1. AuCu2Zn, (110) thin film, ~9 Å thick ({101} of the parent tetragonal lattice), outermost Au replaced by Ag: hybrid DFT (HSE06) calculated band-gap energy 0.00 eV
2. Bi2GaSiSn2 [Pm]: MS-B86bl (remark: doubtful: it includes the strain energy of another functional's geometry) mixing enthalpy with respect to I4mm GaSnBi and I4mm SiSnBi 10.09 meV atom⁻¹
3. orthorhombic InO3Y, (001) slab, 5.5 Å thick: HISS calculated direct gap Eg,dir 4.087 eV
4. W5Mo5Ge6 [P1], neutral Ge vacancy (next to 5 Mo and 5 W), 32-atom cell, from the pure elements: PET-OMat-S (machine-learned potential) E_form 1.87 eV
5. Pd5Ti3 [P4/mmm], Hf substituting for Pd (next to 9 Pd and 5 Ti), substitution level 1/20: DFT (r2SCAN) energy of substitution 1.72 eV
6. Ti5Nb3C4 [Cm], neutral C vacancy (site 1 of 3), 24-atom cell: WC mean density of states in a window of roughly ±0.4 eV centred on EF 0.728 states/eV per atom
7. Co3O12Te4Zn [P-1]: DFT (PBEsol) (remark: not the ground state) heat of formation -0.94 eV atom⁻¹
8. AlGaO3 [R3c]: MACE-MPA-0 (machine-learned potential) heat of formation -2.58 eV atom⁻¹
9. MnRu3V2 [P4/mmm], (110) slab, 8.5 Å thick: DFT (r2SCAN) (remark: not the ground state; doubtful) total magnetic moment per atom 0.59 Bohr magnetons per atom
10. Cu5Pd6Ta [Cmmm], (010) slab, 5.9 Å thick: DFT (r2SCAN) mean density of states in a window of roughly ±0.2 eV centred on EF 0.317 states/eV per atom
11. AgSr3 [R-3c]: SG4 mean density of states in a window of roughly ±0.4 eV centred on EF 0.917 states/eV per atom
12. GeLi2PbSe4 [I-42m], (100) slab, 6.8 Å thick: DFT (r2SCAN) surface energy γ 0.33 J/m^2